{"compound": "clean W(110) surface", "system": "reaction HfCp2Me2 → Hf(C5H5)2Me* + Me* (HfCp2Me2 = bis(cyclopentadienyl)dimethylhafnium) at a full inhibitor layer of butanethiol (bound by BuSH → C4H9S* + ½ H2; 6.1 per nm²), less one molecule per cell,, 1.48 nm² cell", "method": "r2SCAN+rVV10", "remark": "not checked against measurements; from a constrained structure, not a true saddle; the reference layer relaxed to a lower form", "transition-state energy (relative to the separated reactants) [eV]": 3.98, "activation barrier (from the adsorbed state) [eV]": 4.55}
{"compound": "disordered RuO2 layer on Ru(0001), with 3.8 OH per nm² (a model of ruthenium's native oxide)", "system": "reaction Mo(NtBu)2(NMe2)2 → Mo(NtBu)2(NMe2)* + NMe2* (Mo(NtBu)2(NMe2)2 = bis(tert-butylimido)bis(dimethylamido)molybdenum), 1.57 nm² cell", "method": "rev-vdW-DF2//r2SCAN+rVV10", "remark": "r2SCAN+rVV10 missed its lab check on barriers; includes a change of the surface's moments; its electronic state is in doubt; one patch of a glass that a learned potential made", "activation barrier (from the adsorbed state) [eV]": 1.87}
{"compound": "clean Cu(100) surface", "system": "(cyclopentadienyl)tris(dimethylamido)hafnium adsorbed, 1.01 nm² cell", "method": "optB88-vdW//r2SCAN+rVV10", "remark": "not checked against measurements; crowded by its periodic images; the adsorbed molecule has a nearly broken bond", "molecular adsorption energy (negative if bound) [eV]": -1.33}
{"compound": "clean Rh(111) surface", "system": "reaction Ru(EtCp)2 → C14H17Ru* + H* (by C-H scission; Ru(EtCp)2 = bis(ethylcyclopentadienyl)ruthenium) at a full inhibitor layer of (dimethylamino)trimethylsilane (bound by SiMe3(NMe2) → SiC5H14N* + ½ H2; 2.0 per nm²), less one molecule per cell,, 0.99 nm² cell", "method": "r2SCAN+rVV10", "remark": "not checked against measurements; r2SCAN+rVV10's magnetism here may be an artefact", "transition-state energy (relative to the separated reactants) [eV]": -0.52, "shift of the transition-state energy by the inhibitor (inhibited less uninhibited surface, each at its best site) [eV]": 1.34, "reaction energy (from the separated reactants to the adsorbed products) [eV]": -1.29}
{"compound": "bare Mo(110)", "system": "reaction [C4H12O3Si]* + Mo(CO)6 → [C4H12O3Si]Mo(CO)5* + CO at a full inhibitor layer of butyltrihydroxysilane (bound by Si(nBu)(OH)3 → SiC4H11O3* + ½ H2; 5.2 per nm²), 1.54 nm² cell", "method": "optB88-vdW//r2SCAN+rVV10", "remark": "not checked against measurements; from a constrained structure, not a true saddle; the reference layer relaxed to a lower form", "transition-state energy (relative to the separated reactants) [eV]": 4.38, "activation barrier (from the adsorbed state) [eV]": 4.91}
{"compound": "bare Ru(0001)", "system": "reaction HfCl4 → HfCl4* (between the inhibitors) at a full inhibitor layer of (dimethylamino)dimethyl(octyl)silane (bound by SiMe2(nOct)(NMe2) → SiC12H28N* + ½ H2; 1.9 per nm²), less one molecule per cell,, 1.57 nm² cell", "method": "optB88-vdW//r2SCAN+rVV10", "remark": "not checked against measurements; the inhibitors move aside, over an unknown barrier; the reference layer relaxed to a lower form", "reaction energy (from the separated reactants to the adsorbed products) [eV]": -2.53}
{"compound": "amorphous InGaZnO4 with 6.9 OH/nm²", "system": "bis(ethylcyclopentadienyl)ruthenium adsorbed on a full inhibitor layer of aniline (bound by aniline + OH* → C6H6N* + H2O; 4.3 per nm²), 1.16 nm² cell, gas at 10 Pa", "method": "transition-state theory on HSE06-D3(BJ)//r2SCAN+rVV10", "remark": "not checked against measurements; one patch of a glass that a learned potential made; the slab has a lower form; with estimated vibrations", "log10 of the equilibrium fractional coverage by the intact molecule, ignoring reactions (250 °C)": -7.3}
{"compound": "amorphous SiO2 with 4.1 OH/nm²", "system": "reaction [C8H17O3P]H* + MoCl5 → [C8H17O3P]MoCl4* + HCl at a full inhibitor layer of octylphosphonic acid (bound by OctPO3H2 + OH* → PC8H18O3* + H2O; 4.1 per nm²), less one molecule per cell,, 1.45 nm² cell", "method": "optB88-vdW//r2SCAN+rVV10", "remark": "not checked against measurements; from a constrained structure, not a true saddle; one patch of a glass that a learned potential made; the products lie above the transition state; the reference layer relaxed to a lower form; the slab has a lower form", "transition-state energy (relative to the separated reactants) [eV]": 0.44}
{"compound": "amorphous MoO3 with 4.1 OH per nm² (a model of molybdenum's native oxide)", "system": "reaction [C2H3O2]* + MoCl5 → Cl* + [C2H3O2]MoCl4* at a full inhibitor layer of acetic acid (bound by AcOH + OH* → C2H3O2* + H2O; 4.1 per nm²), less one molecule per cell,, 1.46 nm² cell, gas at 10 Pa", "method": "transition-state theory on HSE06-D3(BJ)//r2SCAN+rVV10", "remark": "not checked against measurements; a structure isn't fully relaxed; an unconfirmed saddle; one patch of a glass that a learned potential made; the product can fall back, so it assumes a further step that takes 1 s; the reference layer relaxed to a lower form; with estimated vibrations", "log10 of the net rate per site in s⁻¹, ignoring competing reactions (250 °C)": -7.7, "log10 of the net rate per site in s⁻¹, ignoring competing reactions (400 °C)": -9.0, "log10 of the net rate per site in s⁻¹, ignoring competing reactions (550 °C)": -9.8}
{"compound": "bare Mo(110) versus amorphous SiO2 with 4.1 OH per nm²", "system": "initial uptake of (2,4-dimethylpentadienyl)(ethylcyclopentadienyl)ruthenium with no inhibitor, precursor at 10 Pa", "method": "transition-state theory on r2SCAN+rVV10 (no better than guessing on published processes)", "remark": "this method missed its lab check on sticking probabilities; first steps on ideal surfaces, not a film's selectivity; one patch of a glass that a learned potential made; the limits are for a further step that takes 1 s or no time; the slab has a lower form; this approach missed its lab check on selectivity; uptake on Mo(110) may be too high; uptake on SiO2 is rough", "lower limit of log10 of the uptake rate on Mo(110) over that on SiO2 (150 °C)": 0.0, "upper limit of log10 of the uptake rate on Mo(110) over that on SiO2 (150 °C)": 7.8}
{"compound": "bare Co(0001)", "system": "dicarbonyl(cyclopentadienyl)cobalt adsorbed on a full inhibitor layer of butanethiol (bound by BuSH → C4H9S* + ½ H2; 6.1 per nm²), 1.47 nm² cell", "method": "r2SCAN+rVV10", "remark": "not checked against measurements", "molecular adsorption energy (negative if bound) [eV]": -0.36}
{"compound": "a-WO3 with 4.1 OH/nm² (W native oxide model)", "system": "tricarbonyl(trimethylenemethane)ruthenium adsorbed on a full inhibitor layer of 3-hexyne (bound by hexyne + H* → C6H11*; 2.7 per nm²), less one molecule per cell,, 1.46 nm² cell", "method": "rev-vdW-DF2//r2SCAN+rVV10", "remark": "not checked against measurements; one patch of a glass that a learned potential made", "molecular adsorption energy (negative if bound) [eV]": -0.59}